| formula | symmetry | system | theory | remark | result |
|---|---|---|---|---|---|
| CdAgPt₂In₂ | No. 115 | - | DFT (LDA) | doubtful: it includes the strain energy of another functional's geometry | ΔEf -0.24 eV atom⁻¹ |
| Ti₂MoGa | No. 225 | - | MVS | - | density of states within about 0.2 eV of the Fermi energy 0.618 states/eV per atom; average vF 3.601 10⁵ m/s |
| Cd₂AlPN₄ | No. 31 | - | DFT-PBEsol | doubtful | static dielectric constant κ 11.1 |
| Fe₂RuAl₃ | No. 123 | - | MGGAC | - | density of states within about 0.2 eV of the Fermi energy 0.614 states/eV per atom; spin polarisation near the Fermi level -43.34 %; largest single-site spin moment (m_max) 1.997 μB |
| ThNF | R-3m | +0.75% biaxial strain in the (0001) plane | DFT-PBEsol | - | min. optical phonon freq. at Γ (imag. as negative) 99.35 cm-1 |
| TaNbBi2 | Pmm2 | +2% biaxial strain in the (010) plane, other dimensions held | DFT-PBEsol | - | min. optical phonon freq. at Γ (imag. as negative) 38.15 cm-1 |
| InSbTeSSe | No. 6 | - | PBEsol+D3(BJ) | doubtful: it includes the strain energy of another functional's geometry | ΔEf -0.14 eV atom⁻¹ |
| Pb₄CaTe₅ | No. 139 | - | hybrid DFT (HSE06) | - | cell volume per atom 34.3 Å³/atom |